DFT results

Q: What does r²SCAN+rVV10 give for the reaction Mo(cht)(CO)3 → C10H7MoO3* + H* (by C-H scission, on the surface's metal atoms; Mo(cht)(CO)3 = tricarbonyl(cycloheptatriene)molybdenum) at a full inhibitor layer of pyridine (bound by pyridine → C5H4N* + ½ H2; 4.5 per nm²) on bare TiN(100) (1.78 nm² cell) (remark: not checked against measurements; a higher saddle may lie on the way; its electronic state is in doubt)?
A: The Ea from the adsorbed state is 3.12 eV.

Task: estimate the ωB97M-V//r²SCAN+rVV10 result for the reaction RuCp2 → Ru(C5H5)* + C5H5* (RuCp2 = bis(cyclopentadienyl)ruthenium) on (-111) facet of monoclinic HfO₂ bearing 2.3 terminal and 2.3 bridging hydroxyl (OH) groups per square nanometer (1.31 nm² cell) (remark: r2SCAN+rVV10 missed its lab check on barriers; the adsorbed and transition states count from slightly different forms of the surface).
Answer: Ea from the adsorbed state 2.16 eV